Computed values

r2SCAN meta-GGA run on CoMn2Ge (F-43m), -3% biaxial strain in the (001) plane, other dimensions held (remark: doubtful: the run may have ended in a false, metastable or unconverged electronic or spin state; without LO-TO splitting) finished: highest phonon wavenumber at q = 0 (without LO–TO splitting) = 301 cm^-1
DFT-LDA run on InMn2SbO6 (R3) (remark: not the ground state) finished: magnetization M = 0.99 μ_B/atom
GGA-PBEsol run on La2SbTe (R3m) finished: atomic volume = 33.5 Å3/atom
HISS+SOC run on AlInCdTe4 (I-4) (remark: without LO-TO splitting) finished: highest phonon wavenumber at q = 0 (without LO–TO splitting) = 325 cm^-1
r2SCAN meta-GGA run on Al6NP2As3 (P3m1) finished: harmonic average of the effective mass of holes over crystal directions = 0.330 m0
r2SCAN meta-GGA run on gallium nitride (P42/mnm) finished: calculated band gap = 2.34 eV [expt.: GaN (2H, P63mc): band gap = 3.39 eV (300 K)]
HSE06 hybrid DFT run on Ti3NbN4 (Pm-3m) finished: calculated band gap = 0.00 eV
r2SCAN meta-GGA run on Ag2B (P63/mmc) finished: formation energy per atom = 0.80 eV/atom
HSE06 hybrid DFT run on CaYAgGa (F-43m) finished: density of states within about 0.2 eV of the Fermi energy = 0.427 states/eV per atom, mean Fermi velocity ⟨vF⟩ = 6.562 10⁵ m/s
PBEsol+D3 run on B4P2BiSb (P-4m2) (remark: without LO-TO splitting) finished: highest phonon wavenumber at q = 0 (without LO–TO splitting) = 716 cm^-1
GGA-PBEsol run on PtMoHf2 (P4/mmm) finished: (ρλ)_avg over directions = 11.53 10⁻¹⁶ Ω m², resistivity–mean free path product in the basal plane = 10.03 10⁻¹⁶ Ω m², ρλ figure of merit for c-axis transport = 16.45 10⁻¹⁶ Ω m², Hill-averaged Poisson ratio = 0.332, longitudinal sound velocity vl (polycrystalline) = 4.313 km s⁻¹, speed of sound (shear waves, polycrystal) = 2.163 km s⁻¹
AM05 run on Mg4KAs3 (P4/mmm) finished: lowest zone-center optical phonon frequency (negative if imaginary) = 44.87 cm^-1
GGA-PBEsol run on lithium orthotantalate (C2/m) finished: lowest zone-center optical phonon frequency (negative if imaginary) = 108.9 cm^-1, lattice thermal conductivity (κxx + κyy + κzz)/3 at 300 K = 7.604 W/(m K), average lattice thermal conductivity of the isotopically pure crystal at 300 K = 7.625 W/(m K)
DFT-LDA run on Mg4SSe2Te (Pmm2) (remark: doubtful) finished: harmonic average of the effective mass of holes over crystal directions = 0.650 m0
PET-OMat-S+D3(BJ) (machine-learned potential) run on PtHf2S4Se2 (P3m1) (remark: without LO-TO splitting) finished: highest phonon wavenumber at q = 0 (without LO–TO splitting) = 328 cm^-1
rSCAN run on In2Sb2Te3SSe2 (Pm) (remark: doubtful: it includes the strain energy of another functional's geometry) finished: alloy formation enthalpy from the P21/m parent compounds InSbS2Se and InSbTe2Se = 27.00 meV/atom